Computed values

| Compound | System | Method | Remark | log10 relative uptake rate of Ru(0001) with respect to the bare surface of HfO2 at 250 °C | log10 relative uptake rate of Ru(0001) with respect to the bare surface of HfO2 at 350 °C |
|---|---|---|---|---|---|
| bare Ru(0001) vs. bare amorphous HfO2 | initial uptake of (1-ethyl-1,4-cyclohexadiene)(ethylbenzene)ruthenium with no inhibitor, precursor at 10 Pa | transition-state theory on rev-vdW-DF2//r2SCAN+rVV10 (no better than guessing on published processes) | this method missed its lab check on sticking probabilities; first steps on ideal surfaces, not a film's selectivity; one patch of a glass that a learned potential made; this approach missed its lab check on selectivity; uptake on Ru(0001) may be too high; uptake on bare HfO2 is rough | 6.5 | 6.0 |